Calculated properties

amorphous multicomponent oxide with In, Ga and Zn cations in a mole ratio of 3:1:1, In atom (neighbours O at 2.06, 2.08, 2.14, 2.18 and 2.28 Å; nearest metal In at 3.22 Å; 2.65 Å from the defect) at interstitial H (charge +1; as a hydroxyl; nearest metals Ga at 2.5 Å, Zn at 2.6 Å, In at 2.7 Å, In at 2.9 Å and In at 3.1 Å) / DFT (r2SCAN) (remark: such values missed their lab check, which had only other elements; a learned potential made the glass) / C_Q (e²qQ/h) of ¹¹⁵In: -283 MHz / quadrupolar asymmetry parameter ηQ: 0.42
a-InGaO (In:Ga = 3:1), In atom (bonded to 5 O; to 4 O without the defect; 3.12 Å from the defect) at interstitial H (charge +1; as a hydroxyl; nearest metals In at 2.8 Å, Ga at 2.9 Å, In at 2.9 Å, In at 3.1 Å and In at 3.1 Å) / DFT (r2SCAN) (remark: such values missed their lab check, which had only other elements; a learned potential made the glass; includes a lasting rearrangement of the glass; the sign means little, as η is near 1) / C_Q (e²qQ/h) of ¹¹⁵In: -108 MHz / quadrupolar asymmetry parameter ηQ: 1
amorphous InGaZnO4 of low density (5.24 g/cm³), In atom (bonded to 6 O; 3.51 Å from the defect) at interstitial H (charge +1; as a hydroxyl; nearest metals Ga at 2.3 Å, Zn at 2.6 Å, Zn at 2.8 Å, Ga at 3.3 Å and In at 3.5 Å) / DFT (r2SCAN) (remark: such values missed their lab check, which had only other elements; a learned potential made the glass) / C_Q (e²qQ/h) of ¹¹⁵In: 237 MHz / quadrupolar asymmetry parameter ηQ: 0.50
amorphous In2O3, In atom (bonded to 6 O at 2.08 to 2.51 Å), pristine structure from quench run 2 / LAK on r²SCAN geometries (remark: such values missed their lab check, which had only other elements; a learned potential made the glass) / C_Q (e²qQ/h) of ¹¹⁵In: 216 MHz
amorphous multicomponent oxide with In, Ga and Zn cations in a mole ratio of 3:1:2, In atom (bonded to 5 O; 3.70 Å from the defect) at an O vacancy (charge 0; the missing O was bonded to 2 In and 1 Ga; nearest metals In at 1.7 Å, In at 1.9 Å, Ga at 2.3 Å, In at 3.3 Å and In at 3.7 Å) / LAK on r²SCAN geometries (remark: such values missed their lab check, which had only other elements; a learned potential made the glass; it may ionize in a larger cell) / C_Q (e²qQ/h) of ¹¹⁵In: -193 MHz
amorphous In-Ga-Zn oxide (In:Ga:Zn = 2:1:1), In atom (bonded to 6 O; 3.91 Å from the defect) at interstitial H (charge -1; as H on metal; nearest metals In at 1.8 Å, Ga at 2.6 Å, Zn at 2.7 Å, Zn at 2.7 Å and In at 2.7 Å) / LAK on r²SCAN geometries (remark: such values missed their lab check, which had only other elements; a learned potential made the glass; usually not the lowest form at this charge; includes a lasting rearrangement of the glass) / C_Q (e²qQ/h) of ¹¹⁵In: -168 MHz
a-InZnO (In:Zn = 1:3), In atom (bonded to 6 O at 2.10 to 2.31 Å), pristine structure from quench run 2 / LAK on r²SCAN geometries (remark: such values missed their lab check, which had only other elements; a learned potential made the glass) / C_Q (e²qQ/h) of ¹¹⁵In: 156 MHz
amorphous In-Ga-Zn oxide (In:Ga:Zn = 4:1:1), In atom (bonded to 5 O; to 4 O without the defect; 3.73 Å from the defect) at an O vacancy holding one H (charge +1; as H on metal; the missing O was bonded to 4 In; nearest metals In at 2.0 Å, In at 2.1 Å, In at 2.2 Å, In at 2.8 Å and In at 3.7 Å) / DFT (r2SCAN) (remark: such values missed their lab check, which had only other elements; a learned potential made the glass) / C_Q (e²qQ/h) of ¹¹⁵In: 208 MHz / quadrupolar asymmetry parameter ηQ: 0.84
amorphous multicomponent oxide with In, Ga and Zn cations in a mole ratio of 1:1:2, In atom (bonded to 5 O at 2.02 to 2.26 Å), pristine structure from quench run 5 / DFT (r2SCAN) (remark: such values missed their lab check, which had only other elements; a learned potential made the glass) / C_Q (e²qQ/h) of ¹¹⁵In: -365 MHz / quadrupolar asymmetry parameter ηQ: 0.40
amorphous In-Ga oxide (In:Ga = 1:1), In atom (bonded to 5 O; to 6 O without the defect; 3.55 Å from the defect) at interstitial H (charge -1; as H on metal; nearest metals In at 1.8 Å, Ga at 2.7 Å, In at 2.8 Å, Ga at 2.9 Å and Ga at 3.1 Å) / DFT (r2SCAN) (remark: such values missed their lab check, which had only other elements; a learned potential made the glass; usually not the lowest form at this charge) / C_Q (e²qQ/h) of ¹¹⁵In: -319 MHz / quadrupolar asymmetry parameter ηQ: 0.81
amorphous multicomponent oxide with In, Ga and Zn cations in a mole ratio of 2:2:1, In atom (bonded to 6 O at 2.13 to 2.24 Å), pristine structure from quench run 5 / DFT (r2SCAN) (remark: such values missed their lab check, which had only other elements; a learned potential made the glass) / C_Q (e²qQ/h) of ¹¹⁵In: 136 MHz / quadrupolar asymmetry parameter ηQ: 0.54
a-InZnO (In:Zn = 1:1), In atom (bonded to 5 O; to 4 O without the defect; 3.97 Å from the defect) at an O vacancy holding one H (charge +1; as H on metal; the missing O was bonded to 2 In and 1 Zn; nearest metals In at 2.0 Å, Zn at 2.1 Å, In at 2.2 Å, In at 3.1 Å and Zn at 3.7 Å) / LAK on r²SCAN geometries (remark: such values missed their lab check, which had only other elements; a learned potential made the glass) / C_Q (e²qQ/h) of ¹¹⁵In: -291 MHz